{"compound": "(010)-oriented SrPd2Al surface", "space_group": "Pmmn", "system": "slab thickness = 6.9 Å", "method": "mBEEF", "remark": "doubtful: it includes the strain energy of another functional's geometry", "surface energy γ [J/m^2]": 1.01}
{"compound": "Au4Cu5Zn", "space_group": "C2/m", "system": "(110) surface, 11.2 Å film", "method": "r²SCAN+SOC", "remark": "doubtful: it includes the strain energy of another functional's geometry", "surface energy γ [J/m^2]": 1.45}
{"compound": "Ti2AlN", "space_group": "P63/mmc", "system": "(10-10) surface, 5.1 Å film", "method": "MACE-MPA-0 (machine-learned potential)", "surface energy γ [J/m^2]": 2.29}
{"compound": "ScAlO3 perovskite", "space_group": "Pnma", "system": "(100) surface, 10.4 Å film", "method": "rigid-ion Morse (force field)", "surface energy γ [J/m^2]": 2.20}
{"compound": "(110)-oriented MgZr3Ti2 surface", "space_group": "P4/mmm", "system": "slab thickness = 6.4 Å", "method": "LDA", "remark": "doubtful: it includes the strain energy of another functional's geometry", "surface energy γ [J/m^2]": 1.81}
{"compound": "(11-20)-oriented ordered In0.75Al0.25Sb surface", "space_group": "P3m1", "system": "slab thickness = 4.5 Å", "method": "MS-B86bl", "remark": "doubtful: it includes the strain energy of another functional's geometry", "surface energy γ [J/m^2]": 0.30}
{"compound": "(110)-oriented HgTl surface", "space_group": "Pm-3m", "system": "slab thickness = 5.3 Å", "method": "r²SCAN+SOC", "surface energy γ [J/m^2]": 0.33}
{"compound": "(001)-oriented potassium hexabromoiridate surface", "space_group": "C2/m", "system": "slab thickness = 11.9 Å", "method": "SevenNet-0 (machine-learned potential)", "surface energy γ [J/m^2]": 0.05}